[HSE06] antiperovskite Sr3SbN (Pm-3m, cubic): magnetic moment = 0.00 μ_B/atom
[r²SCAN] cubic Be16Hf6B7 (Fm-3m, cubic): magnetic moment = 0.00 μ_B/atom
[r2SCAN+rVV10] tetragonal Ru6Sc7Cl2 (I4/mmm, tetragonal): magnetic moment = 0.00 μ_B/atom
[HSE06] K2Sn2BiAs (Pmn21): magnetic moment = 0.00 μ_B/atom
[HSE06] tetragonal RaLiF3 (P4/nmm, tetragonal): magnetic moment = 0.00 μ_B/atom
[HSE06] Sr2PdO3 (Immm): magnetic moment = 0.00 μ_B/atom
[r²SCAN] monoclinic BaP2O5F2 (C2, monoclinic): magnetic moment = 0.00 μ_B/atom
[HSE06+D3] rhombohedral AlI3 (R-3, rhombohedral): magnetic moment = 0.00 μ_B/atom
[PBEsol] orthorhombic NiCaGe (Pnma, orthorhombic): magnetic moment = 0.00 μ_B/atom
[r²SCAN] monoclinic MoNbLiO6 (Pc, monoclinic): magnetic moment = 0.00 μ_B/atom
[r²SCAN] rhombohedral HfSc3C2 (R-3m, rhombohedral): magnetic moment = 0.00 μ_B/atom
[r²SCAN] tetragonal MnGeAs2 (I-42d, tetragonal): magnetic moment = 0.00 μ_B/atom
[r2SCAN+D4] rhombohedral TeCl6 (R-3, rhombohedral): magnetic moment = 0.00 μ_B/atom
[r2SCAN+D4] rhombohedral Li6BAs3 (R-3c, rhombohedral): magnetic moment = 0.00 μ_B/atom
[r²SCAN] cubic InLi7 (Fm-3m, cubic): magnetic moment = 0.00 μ_B/atom
[r²SCAN] rhombohedral WMnLi2O6 (R3, rhombohedral): magnetic moment = 0.00 μ_B/atom